First-principles data

Q: What does r2SCAN+rVV10 give for a surface Si atom (bonded to 4 N; 3.5 Å below the adsorbate-free surface's top heavy atom) beside reacted HfBr4 (split into Br3Hf (on N) and Br (on Si)) on amorphous Si3N4 with 4.3 NH2 and 4.3 NH per nm² (coverage 0.86 per nm²) (remark: one small patch, and a learned potential made the glass; the surface is metastable, as it has a lower form; other products may be lower)?
A: The distance from Si to its nearest bonded N neighbour is 1.72 Å and the maximum bond distance r_max(Si–N) is 1.77 Å.